{"compound": "Ti substitutional at the Mo site of freestanding single-layer 2H-MoS2", "method": "r2SCAN+rVV10", "remark": "not checked against measurements", "formation energy when neutral (from hcp Ti and bcc Mo) [eV]": -0.21}
{"compound": "Cl_Se defect in freestanding single-layer 2H-WSe2 at +2% biaxial strain", "method": "HSE06", "remark": "depends on the cell's size; a lower bound, as the guest's own compounds aren't counted; not checked against measurements", "formation energy when neutral (W-rich, with Cl from Cl2 gas) [eV]": 0.51, "formation energy when neutral (Se-rich, with Cl from Cl2 gas) [eV]": 1.46}
{"compound": "In substitutional at the W site of freestanding single-layer 2H-WS2", "method": "HSE06", "remark": "a lower bound, as the guest's own compounds aren't counted; not checked against measurements", "formation energy when neutral (W-rich, with In from solid In) [eV]": 5.57, "formation energy when neutral (S-rich, with In from solid In) [eV]": 2.82}